Q: What does HSE06-D3(BJ)//r2SCAN+rVV10 give for the reaction O-H* + SiH3Cl → O-SiH3* + HCl (first ligand exchange) on SiO2(101) (α-cristobalite, 4.9 single silanols/nm²) (cell area 1.63 nm²)?
A: The calculated gap of the thin slab with its surface states (before the step) is 7.75 eV, the highest occupied level of the slab (before the step, relative to vacuum) is -9.19 eV, the lowest unoccupied level of the slab (before the step, relative to vacuum) is -1.44 eV, the calculated gap of the thin slab with its surface states (at the transition state) is 6.35 eV, the calculated gap of the thin slab with its surface states (after the step, with any gaseous product gone) is 7.55 eV and the highest occupied level of the slab (after the step, with any gaseous product gone, relative to vacuum) is -8.88 eV.

Task: estimate the HSE06 hybrid DFT result for the H–Y complex (H_i–Y_Hf) in o-HfO2 (Pca21, orthorhombic) (charge +1, spin 1/2, about C1 symmetry, nucleus: Hf with 7 O at 2.05 to 2.22 Å, 2.15 Å from the atom with the most spin) (remark: the electron may be partly the host's own; the isotropic part lacks core polarization).
Answer: isotropic ¹⁷⁷Hf hyperfine coupling a -21.5 MHz and axial ¹⁷⁷Hf hyperfine coupling b (A∥ = a + 2b) 0.72 MHz